Crystal, Symmetry, System, Functional, Remark, Result
HBr on α-quartz SiO₂(0001) with a surface F density of 9.7 nm⁻², -, "adsorbed as the whole molecule, 0.70 per square nanometre", ωB97M-V//r2SCAN+rVV10, not checked against measurements, adsorption energy (negative if bound) -0.19 eV
HfZrO4, Pc, "Al on Hf's site next to Al on Zr's site, polar orthorhombic phase, Hf and Zr in alternate (001) planes, charge -1, spin 1/2, about C1 symmetry, nucleus: O with 2 Zr at 2.00 to 2.10 Å and 1 Hf at 2.03 Å, 2.83 Å from the atom with the most spin", HSE06, this charge is never the stable one, principal ¹⁷O hyperfine value (smallest in size) -0.32 MHz; principal ¹⁷O hyperfine value (middle in size) -0.42 MHz; principal ¹⁷O hyperfine value (largest in size) -9.77 MHz; core-polarization part of the isotropic ¹⁷O hyperfine coupling 2.35 MHz
α-AlF3(01-12) with one added AlF3 unit, -, "ligand transfer F* + AlCl(CH3)2 → CH3* + AlFCl(CH3), which hands CH3 to the added Al atom (originally bonded to 5 F), 1.92 nm² cell", r2SCAN+rVV10, not checked against measurements, energy of the most strongly bound state found (relative to the separated reactants) -3.06 eV; reaction energy (from the most strongly bound state found to the separated products) 2.92 eV
N on O's site near the interface of amorphous SiO2 on amorphous InGaZnO4, -, 1.3 Å into the amorphous InGaZnO4 from interface 1, HISS, one site in one model; the glass itself may hold the carrier; the same calculation in HSE06 missed its lab check, transition level above valence band of amorphous InGaZnO4 (0/-1) 2.83 eV
H-terminated Si(110) (apart from the reaction site), -, "gain peak (mostly the Si-H stretch of SiH bonded to three Si) in the infrared difference spectrum (after less before, reacting groups only, field normal to the surface, 20 cm-1 line width) of the step SiH2Cl2(g) → SiH2Cl* + Cl* (at two bonded surface atoms (bare Si and bare Si)), in-plane cell area of 1.3 nm²", r2SCAN+rVV10, not checked against measurements; the product may have lower forms, "infrared intensity gained (per cell, as that of one line of the same height) 6.8 km/mol"
HfO2, Pca21, "C on O's site next to Ta on Hf's site, charge 0, spin 1/2, on the O site with 3 Hf at a mean 2.10 Å, about C1 symmetry, nucleus: O with 2 Hf at 2.05 to 2.16 Å and 1 Ta at 2.11 Å, 2.69 Å from the atom with the most spin", PBEsol on HSE06 geometries, this charge is never the stable one; the electron may be partly the host's own, isotropic ¹⁷O hyperfine coupling a -6.87 MHz; axial ¹⁷O hyperfine coupling b (A∥ = a + 2b) -7.45 MHz; quadrupole coupling eQVzz/h of ¹⁷O 1.90 MHz; net spin on the atom (in its Voronoi cell) 0.047 electrons
β-Si3N4(0001) with 6.0 NH2 and 6.0 NH per nm², -, "N atom (in C8H20N3W; bonded to C and W; one of 2 alike) of the adsorbed product of the step N-W(NtBu)2(NMe2)* + NH3 → N-W(NtBu)2(NH2)* + HNMe2 (earlier: W(NtBu)2(NMe2)2 binds at N-H and loses NMe2 as HNMe2), coverage 0.67 per nm²", r2SCAN ΔSCF on r2SCAN+rVV10 geometries, not checked against measurements; the product may have lower forms, core-level N 1s binding-energy shift (relative to N bonded to C and W in gaseous W(NtBu)2(NMe2)2) -0.94 eV; initial-state part of the N 1s shift (relative to N bonded to C and W in gaseous W(NtBu)2(NMe2)2) -0.18 eV; final-state (screening) part of the N 1s shift (relative to N bonded to C and W in gaseous W(NtBu)2(NMe2)2) -0.76 eV
monoclinic Ga₂O₃, -, "Zr_{Ga}-Ca_{Ga}, lowest formation energy configuration for each q", HSEsol, the supercell may bias an open shell's anisotropy; not checked against measurements, "lowest principal value of the elastic dipole (positive if it expands the crystal) (charge +1, Fermi level at the valence band top) 16.7 eV; middle principal value of the elastic dipole (positive if it expands the crystal) (charge +1, Fermi level at the valence band top) 23.6 eV; highest principal value of the elastic dipole (positive if it expands the crystal) (charge +1, Fermi level at the valence band top) 26.9 eV"
Hf in the symmetric tilt Σ3(112)/[1-10] GB of fcc Rh, -, "Rh substitutional site, 0.5 Å off the boundary plane, 1 solute/0.71 nm²", r²SCAN, this method missed its lab check, segregation energy from a substitutional site in bulk Rh (negative if bound) 0.03 eV
amorphous oxide of In and Zn in the atomic ratio 5:1, -, "In atom (bonded to 6 O at 2.04 to 2.42 Å), melt-quench model no. 6, without defects", r²SCAN, "such values missed their lab check, which had only other elements; a learned potential made the glass", quadrupole coupling C_Q of ¹¹⁵In -293 MHz; field-gradient asymmetry η 0.83
gaseous BeF, -, name: beryllium monofluoride, binary-encounter-Bethe (BEB) theory on G0W0 levels//ωB97X-D3(BJ), not checked against measurements, electron energy at the peak of the ionization cross section 80 eV
ZnS, P63mc, "wurtzite structure, in shear on (0001) along [1-100], other stresses relaxed", r²SCAN, -, volume change (at 35% shear strain) -4.0 %
reaction Ir(CH₂CHCH₂)* → Ir* + CH₂CHCH₂* on Si-terminated IrSi(011) (axes b < a < c) precovered with 15.3 Si per nm², -, in-plane cell area 1.57 nm², rev-vdW-DF2, this method missed its lab check on clean surfaces' barriers; the surface itself rearranges; the layer is metastable; the clean surface was searched harder than the layer; no saddle was found on the path, "energy of the proposed path's top less that on the clean surface, both relative to the gas -2.95 eV"
gas-phase dissociative electron attachment e⁻ + Ti(SiH3)(NMe2)3 → Ti(NMe2)3⁻ + SiH3, -, -, PBE0-D3(BJ)//ωB97X-D3(BJ), not checked against measurements; a ground state's spin is unsure, thermochemical threshold energy at 0 K 2.34 eV
"dissociation of adsorbed CH₃CH₂OH into CH₂CH₂OH* and H* on Ru(0001) bearing 1.3 1,5-cyclooctadiene per nm²", -, "1.59 nm² cell, cod: 1,5-cyclooctadiene", rev-vdW-DF2, -, C-H distance in the transition state (breaking bond) 1.51 Å; magnitude of the transition state's imaginary frequency (rigid slab) 959 cm-1; net Bader charge on the adsorbate in the transition state -0.20 e; zero-point correction to the forward barrier -0.16 eV
"loss of one Cl atom from adsorbed AlH₂Cl to the surface, forming AlH₂* and Cl*, on Al-terminated Ni₂Al₃(10-11)", -, -, RPBE//rev-vdW-DF2, this method puts whole depositions too far uphill, reaction energy (each species adsorbed separately) -0.10 eV
W, Im-3m, "C-O interstitial pair, supercell, N_sites = 108", RPBE on rescaled r2SCAN geometries, "not checked against measurements; the interaction reaches far, so further shells and periodic images may matter; only an order of magnitude, with no vibrational entropy", "log10 of the equilibrium pairing constant (the pairs' concentration over the product of the lone atoms', all per host atom, in dilute solution at 100 °C) 7.1; log10 of the equilibrium pairing constant (the pairs' concentration over the product of the lone atoms', all per host atom, in dilute solution at 400 °C) 4.0"
single Ni impurity in carbon-doped silicon oxide (SiCOH) with 25% CH₂ bridging, -, "q = -1, midgap Fermi level, mean over the most stable site in each supercell", r²SCAN, not checked against measurements; the glass is a bond-switching model, solution energy (against bulk Ni) 4.06 eV; solution energy (against a free Ni atom) -0.53 eV
amorphous layers of HfO₂ and SiO₂ between TiN(001) contacts with 1.7 × 10¹⁴ cm⁻² of additional oxygen, -, "Cl on O's site (2.4 Å into the amorphous HfO2 from the electrode's outer plane; nearest its centre are Cl at 0.0 Å, Hf at 2.4 Å and Hf at 2.5 Å) in a stack", PBEsol on r2SCAN geometries, "atoms' shifts narrowly missed their lab check; one small model of the interface; the stack has a lower, rebuilt form; includes a wider rearrangement of the stack", "initial-state O 1s binding-energy shift caused by the defect (one atom 3.1 Å from the defect's centre, the lower in value of 2 sorts there) -0.28 eV; initial-state O 1s binding-energy shift caused by the defect (one atom 3.1 Å from the defect's centre, the higher in value of 2 sorts there) -0.03 eV; initial-state N 1s binding-energy shift caused by the defect (one atom 3.2 Å from the defect's centre) 0.13 eV; initial-state O 1s binding-energy shift caused by the defect (one atom 3.3 Å from the defect's centre, the lower in value of 2 sorts there) 0.35 eV; initial-state O 1s binding-energy shift caused by the defect (one atom 3.3 Å from the defect's centre, the higher in value of 2 sorts there) 0.68 eV; initial-state Hf 4f binding-energy shift caused by the defect (one atom 3.3 Å from the defect's centre) -0.19 eV"
clean Cu(110) + 5.6 N/nm², -, "recoil ejection of N from the surface, outward normal impulse on an outermost nitrogen atom bound to the surface via 4 copper neighbors, 0.72 nm² simulation cell at 0 K", r²SCAN, -, mean length of its N-Cu bonds to the surface (before the kick) 1.84 Å; Bader charge of the kicked N (before the kick) -1.08 e; mean Bader charge of the Cu bonded to it (before the kick) 0.42 e
second transition state in the aqueous oxidation of the Si-Ge bond of Si(GeH3)3-GeH3 (a cluster model of SiGe) by H2O2 with F⁻, -, "3 further explicit waters, etchant at 1 mol/L, its parts already together, multistep oxidation; at this point: Ge-O forms, Si-Ge breaks, O-O breaks and H transfer", B3LYP-D4/C-PCM, -, Si-Ge distance (bond to the leaving group) 2.506 Å; magnitude of the imaginary frequency 542 cm-1
zinc-blende CdTe, F-43m, "interstitial Mg, in the growth that favours it most, with chemical potentials relative to the elements of -1.02 eV for Mg", r2SCAN+rVV10 with HSE06 band edges, a lower state may be missing; not checked against measurements, formation energy with Fermi level at valence band top (charge +2) -0.84 eV; formation energy with Fermi level in mid gap 0.73 eV
the reaction SiHCl3* → SiHCl2* + Cl* on Si-terminated TaSi2(10-12) precovered with 11.8 Si per nm², -, 1.53 nm² cell, harmonic transition-state theory on rev-vdW-DF2, this method missed its lab check on clean surfaces' barriers, "log10 of the forward rate constant in s⁻¹ (200 °C) 6.1; log10 of the forward rate constant in s⁻¹ (300 °C) 7.2; log10 of the forward rate constant in s⁻¹ (400 °C) 7.9; log10 of the backward rate constant in s⁻¹ (300 °C, per site at unit coverages) -1.9; log10 of the reaction probability per collision from the gas (300 °C) -4.8"
gaseous TaCl4(NiPr2), -, name: tetrachloro(diisopropylamido)tantalum, binary-encounter-Bethe (BEB) theory on G0W0 levels//ωB97X-D3(BJ), not checked against measurements, total electron-impact ionization cross section at 70 eV 37.7 Å²; total electron-impact ionization cross section at 100 eV 36.4 Å²; total electron-impact ionization cross section at 200 eV 28.4 Å²; total electron-impact ionization cross section at 500 eV 16.4 Å²; total electron-impact ionization cross section at 1000 eV 9.90 Å²
acetylacetonate species Ir(C₂H₄)₂(acac) adsorbed on the (100) face of iridium, -, acac: acetylacetonate, detailed balance with unit sticking on r2SCAN+rVV10//rev-vdW-DF2, the same calculation in rev-vdW-DF2 missed its lab check on binding energies, log10 of the desorption rate constant in s⁻¹ (200 °C) -25.9; log10 of the desorption rate constant in s⁻¹ (300 °C) -17.9; log10 of the desorption rate constant in s⁻¹ (400 °C) -12.3
amorphous oxide of In and Ga in the atomic ratio 3:1, -, "In atom (with a share of the trapped electrons; neighbours O at 2.06, 2.09, 2.11 and 2.25 Å; nearest metal In at 2.85 Å; 6.52 Å from the defect) at interstitial H (charge -1; as a hydroxyl; nearest metals In at 2.5 Å, In at 2.5 Å, In at 2.6 Å, In at 2.8 Å and In at 3.2 Å)", r²SCAN, "not checked against measurements; a learned potential made the glass; metals trap two of the electrons, and in HSE06 such forms are almost never as stable as charge +1; includes a lasting rearrangement of the glass; without the cell's charged background, about 0.2 eV higher per unit of positive charge; with the core hole its sign may differ", initial-state In 1s binding-energy shift (relative to its element's mean in the defect-free film) 0.05 eV; initial-state In 1s binding-energy shift (relative to the same atom without the defect) 0.25 eV
reaction RuCl4* + H* → RuCl3* + HCl* on Ru/Si-terminated CsCl-type RuSi(110) precovered with 12.3 H per nm², -, in-plane cell area 0.97 nm², rev-vdW-DF2, "this method missed its lab check on clean surfaces' barriers; the surface itself rearranges; the layer rearranges into a higher form than its reference, and a lower one may exist", activation barrier from the separately adsorbed reactants 0.55 eV
wurtzite GaN, P63mc, "Al on Ga's site next to a vacancy of N, net spin 0 μB at charge +3 and 1 μB at charge +2", HISS, one charge is never the lowest (negative U); the pair isn't bound at some charges; such values missed their lab check, "relaxation energy (charge +3, from the geometry of charge +2) 1.01 eV; Huang Rhys factor (charge +3, from the geometry of charge +2) 40; effective phonon energy (charge +3, along the +3/+2 configuration coordinate) 22 meV; relaxation energy (charge +2, from the geometry of charge +3) 1.07 eV; Huang Rhys factor (charge +2, from the geometry of charge +3) 39; effective phonon energy (charge +2, along the +3/+2 configuration coordinate) 25 meV"
a-InGaZnO (In:Ga:Zn = 2:1:1), -, "In atom (bonded to 5 O; 2.27 Å from the defect) at an O vacancy (charge +2; the missing O was bonded to 3 In and 1 Ga; nearest metals In at 2.2 Å, In at 2.3 Å, Ga at 2.4 Å, In at 2.5 Å and In at 3.3 Å)", r²SCAN, "not checked against measurements; a learned potential made the glass; without the cell's charged background, about 0.2 eV higher per unit of positive charge; with the core hole its sign may differ", initial-state In 1s binding-energy shift (relative to its element's mean in the defect-free film) 0.46 eV; initial-state In 1s binding-energy shift (relative to the same atom without the defect) 0.42 eV
ZnO, P6₃mc, "Zn-site vacancy at the core of an a-type threading edge dislocation, Burgers vector 1/3⟨11-20⟩, line along [0001], glide plane (1-100), core structure: 8 ring, one defect per 10.4 Å of line", r²SCAN, "this method missed its lab check in Si; the core shifts or is rebuilt, so it depends on the defects' spacing", "binding energy to the dislocation (positive if they attract, Fermi level at mid-gap, charge -1 at the core and -2 in the bulk) 2.32 eV; binding energy to the dislocation (positive if they attract, charge 0) 2.46 eV; binding energy to the dislocation (positive if they attract, charge -1) 2.42 eV; binding energy to the dislocation (positive if they attract, charge -2) 2.07 eV"
clean Ni(111) single-crystal surface, -, "ordered monolayer of the thiol C11H24OS (R-SH → RS* + ½ H2, R = 11-hydroxyundecyl), molecules packed at 3.85 per nm², 1 to a cell", rev-vdW-DF2, this kind of calculation missed its lab check; such tilts were far too large, tilt of the tails from the surface normal 52 degrees
"La,H-codoped polar orthorhombic Hf₀.₅Zr₀.₅O₂ (Pca2₁) with La on 3.12% of cation sites and H on 1.56% of anion sites", -, "zero stress, one Zr₁₆Hf₁₅LaO₆₃H SQS supercell, best unconstrained minimum-energy path found for switching 32 f.u.", r2SCAN+rVV10, not checked against measurements, switching barrier 57.3 meV per formula unit